Simulation summary

According to DFT-r2SCAN, a silicon dangling bond back-bonded to three oxygen atoms near the interface of SiO2 with Si0.75Ge0.25(001) coherently strained to Si (3.6 Å into the amorphous SiO2 from interface 2, total charge 0, reaction: Si• + H2S → Si-SH + H) (remark: one path at one site in one model; not checked against measurements) has an energy of the reaction-path starting point relative to the neutral dangling bond and H2S at infinite separation of -0.14 eV, an apparent reaction barrier measured from the isolated neutral dangling bond and gaseous H2S of 0.01 eV and a final-state energy, EFS, with the bare neutral dangling bond and H2S in the gas phase as the energy zero of -0.07 eV.
According to DFT-r2SCAN, an O atom (bonded to 4 In; 2.91 Å from the defect) at an O vacancy holding one H (charge +1; as H on metal; the missing O was bonded to 2 In and 2 Zn; nearest metals Zn at 1.9 Å, In at 2.1 Å, Zn at 2.6 Å, In at 3.0 Å and In at 3.6 Å) in amorphous In-Zn oxide (In:Zn = 1:1) (remark: such values missed their lab check; a learned potential made the glass) has a ¹⁷O quadrupole coupling constant (C_Q) of -1.75 MHz and a η (EFG) of 0.40.
According to r2SCAN+rVV10, wurtzite Al0.75Sc0.25N co-doped with Ca on 2.08% of cation sites and O on 2.08% of anion sites (zero pressure, single Al35Sc12CaN47O SQS realization, lowest switching path found with all atoms free to move independently, 48 f.u.) has a transition-state volume per cation of 22.94 Å³, a lattice parameter ratio c/a of the transition-state structure of 1.544 and a calculated band gap (at the transition state) of 2.9 eV.
At the HSE06 on r2SCAN geometries level, an O atom (bonded to 1 In, 1 Ga and 2 Zn; 3.04 Å from the defect) at an O vacancy with one H 3.9 Å away (charge -1; as H on metal; the missing O was bonded to 1 Ga and 3 Zn; the metals nearest to the vacant site are Ga at 1.6 Å, Zn at 1.6 Å, Ga at 2.0 Å, Ga at 3.2 Å and Ga at 3.3 Å) in amorphous In-Ga-Zn-O (In:Ga:Zn = 1:3:2) (remark: such values missed their lab check; a learned potential made the glass; it may ionize in a larger cell; metals trap two of the electrons, and in HSE06 such forms are almost never as stable as charge +1) shows a ¹⁷O quadrupole coupling constant (C_Q) of -3.00 MHz.
According to HSE06-D3(BJ) on r2SCAN+rVV10 geometries, one F atom on a free-standing trigonal-prismatic (1H) WSe2 monolayer with one missing Se in each face at the closest possible spacing (as landed) has a net magnetic moment of 1 μB and a calculated Eg at Γ (79-atom periodic sheet) of 0.96 eV.
According to r2SCAN on PBEsol geometries, a-Rh35Ti65 (melt-quench model) (remark: a learned potential made the glass) has a rough fraction of the site-projected N(EF) on Rh sites of 23 % and a rough fraction of the site-projected N(EF) on Ti sites of 77 %.
At the r2SCAN+rVV10 level, the reaction Zn-O + HBr → Zn-Br + H-O of one molecule with one Zn-O bond in a-InGaZnO4 (at one 1.97 Å bond picked as typical, with the attacked Zn bonded to 4 O, and the leaving O to 1 Zn, 1 Ga and 2 In at angles of 104°, 106° and 112° to the bond, before the molecule comes) (remark: a learned potential made the glass) shows a QTAIM charge of the attacked Zn center of 1.29 e and a Bader effective charge of the departing O atom of -1.28 e.
According to optB86b-vdW on r2SCAN geometries, Y diffusion by exchange with a vacancy in MoSi2 (#139) (substitutional on the Mo site, paired with a Mo vacancy, chemical potentials limited by the elemental phases or spontaneous vacancy formation, competing compounds neglected) (remark: the same calculation in r2SCAN missed its lab check; may not be converged with the cell's size; an upper bound; diffusion in real samples may be far faster) has an activation energy of diffusion with equilibrium vacancies, Mo-rich of 8.77 eV and an activation energy of diffusion with equilibrium vacancies, Si-rich of 7.39 eV.
According to rev-vdW-DF2, CCHCC on the θ-CuAl2(101) surface terminated by Al and Cu has a net atoms-in-molecules (AIM) charge of the adsorbate of -3.95 e, a work-function difference between the surface with and without the adsorbate, one adsorbate per 1.41 nm² of -0.09 eV and an ω_max of the adsorbate (harmonic) of 2987 cm⁻¹.
According to DD-PBE0 on HSE06 geometries, the H–Al complex (H_i–Al_Zr) in monoclinic ZrO2 (#14) (charge -1, spin 1/2, about C1 symmetry, nucleus: Zr with 7 O at 2.08 to 2.25 Å, 3.31 Å from the atom with the most spin) (remark: hardly checked against measurements for such a metal; this charge is never the stable one; the orbital term is left out, and may be large; the isotropic part lacks core polarization) has a ⁹¹Zr anisotropic hyperfine coupling constant b (A∥ = a + 2b) of -4.92 MHz.
According to DFT-r2SCAN, a Ga atom (bonded to 4 O; 3.74 Å from the defect) at an O vacancy (charge +2; the missing O was bonded to 2 In and 1 Zn; nearest metals Zn at 2.3 Å, In at 2.3 Å, In at 2.8 Å, In at 3.1 Å and In at 3.2 Å) in amorphous In-Ga-Zn-O (In:Ga:Zn = 2:1:3) (remark: not checked against measurements; a learned potential made the glass; without the cell's charged background, about 0.2 eV higher per unit of positive charge; with the core hole its sign may differ) has an initial-state contribution to the Ga 1s binding energy shift from the average over Ga atoms in the defect-free film of 0.21 eV and an initial-state Ga 1s core-level binding energy shift relative to the same atom in the defect-free structure of 0.17 eV.
At the r2SCAN+rVV10 level, a gain peak (mostly the O-H stretch of hydrogen-bonded OH bonded to Mo) in the infrared difference spectrum (after less before, reacting groups only, field normal to the surface, 20 cm-1 line width) of the step O-MoOCl3* + H2O → O-MoOCl2(OH)* + HCl (earlier: MoOCl4 binds at O-H and loses Cl as HCl) on α-cristobalite SiO2(101) with 4.9 single silanols per nm² (1.6 nm² cell) (remark: such values missed their lab check in r2SCAN+rVV10; the product may have lower forms) shows an ω_harm of 3125 cm⁻¹.
According to LAK on r2SCAN geometries, an H atom (neighbours Zn at 1.64 Å (which has 4 O), In at 2.22 Å (5 O), In at 2.25 Å (5 O); nearest O at 2.40 and 2.48 Å) at an O vacancy with one H 2.9 Å away (charge -1; as H on metal; the missing O was bonded to 2 In, 1 Ga and 1 Zn; the metals nearest to the vacant site are Ga at 1.4 Å, In at 2.0 Å, In at 2.2 Å, Zn at 2.4 Å and Ga at 3.2 Å) in amorphous In-Ga-Zn oxide (In:Ga:Zn = 3:1:1) (remark: such values missed their lab check, which had only other elements; a learned potential made the glass; the structure isn't a minimum in HSE06; it may ionize in a larger cell; metals trap two of the electrons, and in HSE06 such forms are almost never as stable as charge +1) has a ²H quadrupolar coupling constant (C_Q) of 0.055 MHz and a η (EFG) of 0.40.
According to PBEsol on HSE06 geometries, the Ta–In complex (TaHf–InHf) in monoclinic HfO2 (charge +1, spin 1/2, about C1 symmetry, nucleus: O with 3 Hf at 2.04 to 2.19 Å, 2.7 Å from the atom with the most spin) has a ¹⁷O hyperfine coupling (Axx + Ayy + Azz)/3 of -6.92 MHz, a ¹⁷O anisotropic hfi parameter (A∥ − a)/2 of -13.8 MHz and a spin-up minus spin-down electron count in the atom's Voronoi cell of 0.088 electrons.
At the ωB97M-V/SMD//B3LYP-D4 level, Si-H oxidation in Si(SiH3)2F-H by ethaneperoxoic acid with HF in water (Si cluster model) (3 additional explicit water molecules, 1 M preassociated etchant, stepwise oxidation) (remark: this method missed its lab check; in ωB97M-V/SMD it lies below a neighboring minimum, so is no barrier from that side) shows a ΔG‡(TS1) vs. separated reactants (Si–O formation + H transfer, 25 °C) of 32.9 kJ/mol.
At the PBEsol on rescaled r2SCAN geometries level, a free-standing 1.07 nm diameter [110] nanowire of ZrN (#225) (24 atoms/cell, cell formula Zr12N12, competing NM state) shows an energy per 24-atom cell relative to the spin state with moments of up to 0.3 μB summing to 0.02 μB of 0.019 eV.
At the DFT-HSE06 level, a W atom occupying a Ga lattice site (WGa) in luzonite-type Ga0.75Al0.25As (ordered compound, μi set to the pure elements) (remark: a hybrid suits this metal reservoir poorly; not checked against measurements) shows a defect formation energy E^f for a mid-gap Fermi level of 3.64 eV, a most stable charge state with the Fermi level at midgap of 1 e, an E_f(q = +1, EF = E_VBM) of 2.80 eV, an E_f(q = 0, EF = E_VBM) of 3.78 eV and an E_f(q = -1, EF = E_VBM) of 5.36 eV.
According to r2SCAN+rVV10, polar orthorhombic (Pca21) ZrO2 with Ge on 3.12% of the cation sites and Sn on 3.12% of the cation sites (stress-free, one quasi-random Zr30GeSnO64 cell) (remark: not checked against measurements) has a unit-cell edge length a of 5.286 angstrom, a b-axis length of 5.049 angstrom and a cell parameter c of 5.077 angstrom.
According to rev-vdW-DF2, the band of the antisymmetric C-H stretch of CH3 bonded to C (4 modes per cell) at the reacting site after the step Ru(dmbd)(CO)3 → Ru(dmbd)(CO)2* + CO (dmbd = 2,3-dimethylbutadiene) on (0001) face of beta-Si3N4 carrying 6.0 NH2 sites and 6.0 NH sites per nm² (cell area 1.5 nm²) (remark: not checked against measurements; the product may have lower forms) has an IR band intensity per simulation cell (electric field along the surface normal) of 8.1 km/mol.
At the PBEsol on r2SCAN+rVV10 geometries level, In-doped rutile TiO2 with 2 In replacing Ti and 2 interstitial H per 8 formula units (most stable configuration found, fully relaxed, Pm symmetry, ideal rutile axes, a ≤ b) (remark: this method missed its lab check) shows an optical dielectric constant ε_opt (E ∥ a) of 6.06, an ε∞ along b of 6.29 and an ε^∞_cc of 6.61.
At the TASK on r2SCAN geometries level, GaSb:Ge (F-43m, [Ge] = 1.1×10²¹ cm⁻³, 6.25% of the Ga sublattice) (regular array of uncharged dopant atoms, r2SCAN+rVV10-optimized cell of the undoped host, spin-orbit effects omitted) (remark: the same calculation in HSE06 missed its lab check) shows a calculated band gap change of the undoped host at the same electron concentration in a jellium background of -0.013 eV.
At the RPBE//r2SCAN+rVV10 level, the reaction MnBr* + Cl* → Mn vacancy + MnClBr(g) at a top Mn atom (originally bonded to 5 Cl) on (10-14)-oriented MnCl2 surface (1.58 nm² surface cell) (remark: not checked against measurements) shows a desorption energy of the volatile etch product of 1.02 eV.
According to r2SCAN with semicore states, an In atom (bonded to 6 O at 2.12 to 2.32 Å) in amorphous In-Zn oxide (In:Zn = 5:1) (defect-free, quenched sample 4) (remark: such values missed their lab check, which had only other elements; a learned potential made the glass) has a quadrupole coupling constant C_Q of ¹¹⁵In of 210 MHz.
According to r2SCAN on HSE06 geometries, the vacancy–Zr complex (VN–ZrAl) in wurtzite AlN (#186) (charge 0, spin 1, about Cs symmetry, nucleus: N with 4 Al at 1.87 to 1.91 Å, 3.56 Å from the atom with the most spin, mean of 2 alike) (remark: the sign means little, as η is near 1) has a ¹⁴N nuclear quadrupole coupling constant of -0.14 MHz.
At the HSE06//r2SCAN+rVV10 level, 4H polytype SiC(11-20), adsorbed O coverage 0.9 nm⁻² on the initially clean surface (1.07 nm² surface cell) (remark: a rebuilt layer, which a real surface needn't reach; r2SCAN+rVV10 missed its lab check on level shifts; this coverage is unstable against its neighbours, or a lower structure was missed) shows a surface-modification-induced change in vacuum level relative to the electrostatic potential at the slab center of -0.07 eV.
At the rev-vdW-DF2 on r2SCAN+rVV10 geometries level, the reaction Si-H + HCl → Si-Cl + H2 of one molecule with one Si-H bond in a-Si:H supercell of composition H12Si108 (hydrogen atomic fraction 10%) (attack on Si at one representative 1.5 Å bond, its nearest-neighbour distances being 1.50 Å to H and 2.38, 2.39 and 2.41 Å to Si, with the outgoing H attached to 1 Si) (remark: not checked against measurements; a learned potential made the glass; some cells of the glass have a lower form) shows a pre-reactive complex energy relative to the separated reactants (free molecule and empty glass) of 0.78 eV.
At the ωB97M-V/SMD//B3LYP-D4 level, the aqueous oxidation of the Si-H bond of Si-H on the dimer of a nine-atom cage cut from Si(100) and capped with H (a cluster model of silicon) by H2O2 with HF (concerted oxidation pathway, 3 extra explicit waters, 1 mol L⁻¹ pre-associated etchant) (remark: this method missed its lab check) shows a relative electronic energy of the pre-reactive complex (separated reactants set to zero) of -24.3 kJ/mol, an electronic energy of the transition state relative to the separated reactants (Si-O forms, H-O forms, Si-H breaks, O-O breaks and 4 H transfers) of 92.0 kJ/mol and an electronic energy of the product complex relative to the isolated reactants of -443.1 kJ/mol.
According to r2SCAN+rVV10, an antiparallel bilayer of GaSe-type AlS on PtS2 sliding from AbC AccA to AbC BaaB stacking (atomic planes listed from the bottom, A/B/C for anions, layers strained to share one in-plane unit cell) (remark: not checked against measurements) has a lattice constant a of 3.542 angstrom, a PtS2 layer biaxial strain of 0.41 %, a biaxial strain of the GaSe-type AlS layer of -0.42 %, a Δ(V_vac,top − V_vac,bottom) of -70.8 mV, a 2D ferroelectric polarization (half the magnitude of the out-of-plane dipole change per area on switching) of 0.314 pC/m and an interlayer binding energy (in AbC AccA stacking) of 16.54 meV/Å².
According to ωB97M(2) with measured sublimation enthalpies and rev-vdW-DF2's formation energy of the solid, the reaction Sc(MeCp)3(g) + SiH3CH3(g) → ScSi(s) + 3 cyclo[C(CH2)CHCHCHCH](g) + 5/2 H2(g) + CH4(g) (remark: the same calculation in ωB97M-V missed its lab check) has a ΔH_298K for the reaction of 5.25 eV.
At the HSE06 on r2SCAN+rVV10 geometries level, a superlattice of alternating (001) layers of perovskite SrTiO3 and LaScO3 (alternating 1 and 1 cation planes, zero stress) (remark: not checked against measurements) shows a total energy relative to the perovskite end members (0.5 SrTiO3 + 0.5 LaScO3) of 91.2 meV per formula unit.
At the DFT-r2SCAN level, near-interface oxygen vacancy in a-Al2O3/a-SiO2 (6.1 Å into the amorphous SiO2 from interface 1, total charge 0, reaction: among the atoms of Si-Si + H2O, a step that breaks O-H and forms Si-H) (remark: one path at one site in one model; may include a change elsewhere in the stack; the start is hardly a minimum; not checked against measurements) shows an energy change from the isolated neutral site and gaseous H2O to the initial state of -0.50 eV.
According to HISS, the H–S complex (H_i–S_As) in zincblende GaAs (#216) (net spin moment: 0 μB for charge +2, 1 μB for charge +1, metastable defect configuration for charge +1) (remark: one charge is never the lowest (negative U); the pair isn't bound at some charges; this method missed its lab check) has a double donor level (2+/+) above Ev of 1.11 eV and a double donor level (2+/+) below Ec of 0.61 eV.